DFT results

a single Ni adatom on Si(111), with one F on each top Si atom / r2SCAN+rVV10 (remark: the saddle lies beneath the surface; an idealized termination) / adatom–Si bond length (shortest) at the lowest-barrier diffusion transition state 2.27 Å / adatom z coordinate at the saddle point of the easiest hop, with the clean surface's topmost atom at z = 0 -4.01 Å / net atomic charge from Bader analysis at the saddle of the easiest hop -0.11 e / abs(μ_spin) on the adatom (Hirshfeld, easiest-hop saddle) 0.00 μ_B